First-principles data

1. bixbyite In2O3 in Ia-3, Ca on In's site, charge +1, spin 1, on the In site with 6 O at a mean 2.18 Å, about Ci symmetry, nucleus: In with 6 O at 2.14 to 2.20 Å, 2.15 Å from the atom with the most spin, mean of 2 alike: HSE06 hybrid DFT (remark: a lower, rearranged state exists; the isotropic part lacks core polarization) smallest-magnitude principal value of the ¹¹⁵In hyperfine tensor -75.4 MHz, intermediate-magnitude principal value of the ¹¹⁵In hyperfine tensor -76.3 MHz, largest-magnitude principal value of the ¹¹⁵In hyperfine tensor -81.8 MHz
2. InGaZnO4 (IGZO) in P2/m, aluminum atom occupying a gallium lattice site neighboring a zinc-on-gallium antisite defect, Ga and Zn ordered in rows, charge 0, spin 1/2, about Cs symmetry, nucleus: In with 6 O at 2.15 to 2.27 Å, 3.12 Å from the atom with the most spin: HSE06 hybrid DFT (remark: the isotropic part lacks core polarization) smallest-magnitude principal value of the ¹¹⁵In hyperfine tensor -12.4 MHz, intermediate-magnitude principal value of the ¹¹⁵In hyperfine tensor -12.7 MHz, largest-magnitude principal value of the ¹¹⁵In hyperfine tensor -14.4 MHz